Computed values

Compound; Case; Functional; Remark; Initial-state O 1s binding energy relative to the average for oxygen in the defect-free film [eV]; Initial-state contribution to the O 1s binding energy shift, referenced to the same atom with no defect present [eV]
amorphous-phase InGaZnO4; "O atom (bonded to 1 Ga and 3 Zn; 3.40 Å from the defect) at an O vacancy (charge 0; the missing O was bonded to 3 In and 1 Zn; nearest metals In at 1.5 Å, In at 2.0 Å, In at 2.4 Å, Zn at 2.5 Å and Zn at 3.1 Å)"; r²SCAN; "not checked against measurements; a learned potential made the glass; with the core hole its sign may differ"; 0.49; 0.06